WC predicts that hexagonal Nb2PbC (P6_3/mmc) (at the lattice parameters of Nb2GaC) has a calculated E_gap of 0.00 eV.